Calculated properties

According to r2SCAN+rVV10 shifted to the HSE06 gap, C16H10BrNO3 [P-1] has a n(589 nm) at 34° from the b axis of 1.56, an index of refraction at 589 nm along a principal axis tilted 47° from a of 2.14 and a refractive index at 589 nm at 44° to the c axis of 2.34. At the r2SCAN shifted to the HSE06 gap level, triclinic Bi14MoO24 [P1] shows a n(589 nm) at 16° from the b axis of 2.36, an index of refraction at 589 nm along a principal axis tilted 9° from a of 2.37 and a refractive index at 589 nm at 19° to the c axis of 2.38. According to r2SCAN+U+rVV10 shifted to the HSE06 gap, monoclinic CsMnInBr4 [P21/m] has a refractive index for 589 nm light polarised parallel to the b-axis of 1.98, a refractive index at 589 nm at 47° to the c axis of 2.02 and an index of refraction at 589 nm along a principal axis tilted 22° from a of 2.08. At the r2SCAN shifted to the HSE06 gap level, monoclinic LaMoO4F [C2/m] shows a refractive index for 589 nm light polarised parallel to the b-axis of 1.79, an index of refraction for 589 nm light polarized perpendicular to the bc-plane of 1.85 and a refractive index at 589 nm for light polarized along c of 1.88. According to r2SCAN shifted to the HSE06 gap, Rb2NaMg2H7 [I4/mmm] has a refractive index perpendicular to the c axis at 589 nm of 1.80 and a refractive index at 589 nm for light polarized along c of 1.79. At the r2SCAN shifted to the HSE06 gap level, monoclinic NpO(AsO4) [C2/c] shows a refractive index for 589 nm light polarised parallel to the b-axis of 1.86, an index of refraction for 589 nm light polarized perpendicular to the bc-plane of 1.87 and a refractive index at 589 nm for light polarized along c of 2.04. At the r2SCAN+rVV10 shifted to the HSE06 gap level, Ba3MnThS6 [R-3c] shows a refractive index perpendicular to the c axis at 589 nm of 2.39 and a refractive index at 589 nm for light polarized along c of 2.51. According to r2SCAN shifted to the HSE06 gap, Pd(BF4)F [P4/n] has a refractive index perpendicular to the c axis at 589 nm of 1.50 and a refractive index at 589 nm for light polarized along c of 1.91. At the r2SCAN+rVV10 shifted to the HSE06 gap level, monoclinic Tl3Nd2PmSe6 [C2/m] shows a refractive index for 589 nm light polarised parallel to the b-axis of 2.99, an a-axis refractive index at 589 nm of 2.99 and an index of refraction at 589 nm for light polarized perpendicular to the ab-plane of 3.05. According to r2SCAN shifted to the HSE06 gap, polar Dion–Jacobson phase CsNdNb2O7 has an a-axis refractive index at 589 nm of 2.10, a refractive index for 589 nm light polarised parallel to the b-axis of 2.08 and a refractive index at 589 nm for light polarized along c of 2.05. According to r2SCAN shifted to the HSE06 gap, CuSiAsS [R3m] has a refractive index perpendicular to the c axis at 589 nm of 3.62 and a refractive index at 589 nm for light polarized along c of 3.78. At the r2SCAN+rVV10 shifted to the HSE06 gap level, monoclinic In2NbCl4F2 [C2/m] shows a refractive index at 589 nm at 40° to the c axis of 2.02, a refractive index at 589 nm nearly normal to the ac plane of 2.19 and an index of refraction at 589 nm along a principal axis tilted 32° from a of 2.25. At the r2SCAN+rVV10 shifted to the HSE06 gap level, triclinic C6H6ClO2PSn [P-1] shows a n(589 nm) at 45° from the b axis of 1.77, a refractive index at 589 nm at 42° to the c axis of 1.96 and an index of refraction at 589 nm along a principal axis tilted 48° from a of 1.98. According to r2SCAN shifted to the HSE06 gap, LaVO2(IO3)4·H2O [P21] has a refractive index at 589 nm nearly normal to the ab plane of 1.99, an index of refraction at 589 nm along a principal axis tilted 3° from a of 2.06 and a refractive index for 589 nm light polarised parallel to the b-axis of 2.08. According to r2SCAN+U shifted to the HSE06 gap, LiNiCoF6 [P42nm] has a refractive index perpendicular to the c axis at 589 nm of 1.69 and a refractive index at 589 nm for light polarized along c of 1.68. At the r2SCAN+rVV10 shifted to the HSE06 gap level, Cd2At3Br [Pmm2] shows an a-axis refractive index at 589 nm of 2.38, a refractive index for 589 nm light polarised parallel to the b-axis of 2.47 and a refractive index at 589 nm for light polarized along c of 2.40. At the r2SCAN shifted to the HSE06 gap level, Li2PbGeS4 [I-42m] shows a refractive index perpendicular to the c axis at 589 nm of 2.78 and a refractive index at 589 nm for light polarized along c of 2.77. At the r2SCAN+rVV10 shifted to the HSE06 gap level, monoclinic C11H10O5 [P21] shows an index of refraction at 589 nm along a principal axis tilted 24° from a of 1.52, a refractive index at 589 nm at 34° to the c axis of 1.89 and a refractive index for 589 nm light polarised parallel to the b-axis of 2.03. According to r2SCAN shifted to the HSE06 gap, LiRaYS3 [Cmcm] has an a-axis refractive index at 589 nm of 2.36, a refractive index for 589 nm light polarised parallel to the b-axis of 2.30 and a refractive index at 589 nm for light polarized along c of 2.32. According to r2SCAN+U shifted to the HSE06 gap, orthorhombic AgCoF4 [Cmmm] has an a-axis refractive index at 589 nm of 1.75, a refractive index for 589 nm light polarised parallel to the b-axis of 3.35 and a refractive index at 589 nm for light polarized along c of 2.03. According to r2SCAN+rVV10 shifted to the HSE06 gap, triclinic C12H16F6N2O4V2 [P-1] has an index of refraction at 589 nm along a principal axis tilted 23° from a of 1.52, a n(589 nm) at 10° from the b axis of 1.75 and a refractive index at 589 nm at 46° to the c axis of 1.99. At the r2SCAN shifted to the HSE06 gap level, orthorhombic CsRb2VO4 [Pmn21] shows an a-axis refractive index at 589 nm of 1.73, a refractive index for 589 nm light polarised parallel to the b-axis of 1.74 and a refractive index at 589 nm for light polarized along c of 1.73. According to r2SCAN+rVV10 shifted to the HSE06 gap, monoclinic LiHgAsCl6 [C2] has a refractive index for 589 nm light polarised parallel to the b-axis of 2.00, a refractive index at 589 nm nearly normal to the ab plane of 2.12 and an index of refraction at 589 nm along a principal axis tilted 4° from a of 2.19. According to r2SCAN+U+rVV10 shifted to the HSE06 gap, triclinic CsAgCo2Cl8 [P1] has a refractive index at 589 nm nearly normal to the ab plane of 1.93, a n(589 nm) at 22° from the b axis of 0.39 and an index of refraction at 589 nm along a principal axis tilted 7° from a of 0.47.